First-principles data

According to HSE06+D3, trigonal Li2TeBr6 [P-31m] has a ρ_calc of 4.020 g cm⁻³, a mean nearest-neighbor separation of 2.709 Å, a unit-cell edge length a of 6.758 Å, a lattice constant c of 6.484 Å and a mean Br–neighbor distance (3 nearest neighbors) of 2.723 Å.
At the r²SCAN level, trigonal Zn5MgS4Se2 [P3m1] shows a ρ_calc of 4.176 g cm⁻³, a mean nearest-neighbor separation of 2.358 Å, a unit-cell edge length a of 3.904 Å, a lattice constant c of 19.20 Å and an average of the 4 shortest interatomic distances from the Mg site of 2.454 Å.
At the rVV10 level, As4SO3 [P1] shows a ρ_calc of 4.102 g cm⁻³, a mean nearest-neighbor separation of 1.939 Å, a unit-cell edge length a of 5.203 Å, a lattice constant b of 5.204 Å, a lattice constant c of 6.204 Å and a mean S–neighbor distance (2 nearest neighbors) of 2.320 Å.
According to r²SCAN, BeHgZnS3 [P3m1] has a ρ_calc of 5.215 g cm⁻³, a mean nearest-neighbor separation of 2.244 Å, a unit-cell edge length a of 3.775 Å, a lattice constant c of 9.577 Å and an average of the 4 shortest interatomic distances from the Be site of 2.216 Å.
At the HSE06 level, BaSr2As2 [P-3m1] (remark: doubtful: two programs disagree under PBEsol) shows a ρ_calc of 4.209 g cm⁻³, a mean nearest-neighbor separation of 3.173 Å, a unit-cell edge length a of 5.117 Å and a lattice constant c of 8.046 Å.
At the r²SCAN level, BaLaCoO4 [I4mm] shows a ρ_calc of 6.661 g cm⁻³, a mean nearest-neighbor separation of 2.138 Å, a unit-cell edge length a of 3.782 Å and an average of the 5 shortest interatomic distances from the Co site of 1.926 Å.
At the r2SCAN+rVV10 level, BaGe2I6 [R-3m] shows a ρ_calc of 4.818 g cm⁻³, a mean nearest-neighbor separation of 3.156 Å, a unit-cell edge length a of 4.446 Å, a lattice constant c of 63.05 Å and an average of the 6 shortest interatomic distances from the Ge site of 3.051 Å.
At the r²SCAN level, cubic InAg2Ca [Fm-3m] shows a ρ_calc of 7.166 g cm⁻³, a mean nearest-neighbor separation of 3.033 Å, a unit-cell edge length a of 7.004 Å and an average of the 6 shortest interatomic distances from the In site of 3.033 Å.